First-principles data

r2SCAN+rVV10 gives SnAg7Te6 (R3, no. 146) an Ag-4d N(EF) per eV per Ag atom of 0.14, a Sn-5s N(EF) per eV per Sn atom of 0.22, a Sn-5p N(EF) per eV per Sn atom of 0.12, a Te-5s N(EF) per eV per Te atom of 0.010 and a Te-5p N(EF) per eV per Te atom of 0.76. r2SCAN+rVV10 gives SnPt2O6 (C2/m, no. 12) a hole effective mass at 26° from [101] of 1.0 m_e, an effective mass of holes in the b direction of 5.4 m_e and a hole effective mass at 15° from [10−1] of 14 m_e. r2SCAN+rVV10 gives GaYbCsS3 (Cmcm, no. 63) a charge-current spin polarization Pj of 29 %. DFT-r2SCAN predicts that RuNiSrP2 (I-4m2, no. 119) (remark: metallic, and in good metals electrons carry most of the heat) has a K/μ of 2.22, a longitudinal sound velocity vL of 4.91 km/s, a transverse acoustic velocity of 2.60 km/s, a Debye velocity of 2.91 km/s, a ΘD of 332 K and a κ_min of 0.83 W/mK.